Calculated properties

Within HSEsol, FeGeOSe in Pca21 (remark: not the ground state; doubtful) is found to have a mean electron effective mass of 1.72 electron masses.
Within r2SCAN, Zr_La in LaBiTe in Pnma (site fraction 1/8) is found to have a substitution energy of 3.20 eV.
The (100) surface of CeCu2Si2 in I4/mmm (4.0 Å film) was studied in r²SCAN+D3(BJ)+SOC (remark: doubtful: it includes the strain energy of another functional's geometry), where its surface energy equals 1.98 J/m².
Within HLE16, Al2PAs in I-42d is found to have a mean electronic relative permittivity of 7.173, a long-wavelength refractive index (mean over directions) of 2.678 and a birefringence (extraordinary less ordinary index) of 0.000.
Within PBEsol, ZnVO3 in Cmcm is found to have a computed widest gap near the Fermi level of 1.404 eV and a computed gap between filled and empty levels of 0.679 eV.
Within WC, the Rb2PdCl3I(110) surface in Amm2 (film 8.2 angstroms in thickness) is found to have an electron affinity of 3.87 eV.
Ag2AlGaTe4 in I-4 was studied in PET-OMat-S (machine-learned potential), where its formation energy equals -0.33 eV per atom.
Ga_Zn in Sr2ZnIn2 in C2/m (site fraction 1/6) was studied in r²SCAN+D3(BJ), where its density of states within about 0.4 eV of the Fermi level equals 0.588 states/eV per atom.